At the PET-MAD-S 1.6 (machine-learned potential) level, Sn substituting for Ge in MgAg2GeS4 (space group I-4) (1 in 5) shows a substitution energy of -0.06 eV. At the PBEsol level, Zr3PAs (space group Cmcm, No. 63) shows a volume of 19.6 Å³/atom. According to HSE06, gallium substituting for aluminum (site 4 of 6) in Co7Al12 (space group P-1, No. 2) (1 in 24) has a density of states within about 0.4 eV of the Fermi level of 0.297 states/eV per atom. At the vdW-DF-cx level, a (11-20)-oriented surface of BaZn2Al (space group R3m, No. 160) (6.5 Å film) (remark: doubtful) shows a density of states within about 0.2 eV of the Fermi level of 0.714 states/eV per atom. According to PBEsol, a (010)-oriented surface of Fe2CoPt3 (space group Cmmm, No. 65) (17.0 Å film) has a net magnetic moment of 1.49 μB/atom. At the MACE-MPA-0 (machine-learned potential) level, Ti4Zr2CoRh5 (space group I4/mmm, No. 139) shows a transverse speed of sound in a polycrystal of 2.030 km/s and an elastic Debye temperature of 273.2 K. At the r2SCAN level, selenium substituting for antimony (6-fold site) in InSb-IV (space group Cmcm, No. 63) (1 in 12) (remark: doubtful: this method may have relaxed the cell to another structure than the given one) shows a density of states within about 0.4 eV of the Fermi level of 0.384 states/eV per atom. At the HSE06 level, a (110)-oriented surface of Pt3AuZn4 (space group P4/mmm, No. 123) (4.0 Å film) (remark: doubtful: it includes the strain energy of another functional's geometry) shows a surface energy of 1.47 J/m2.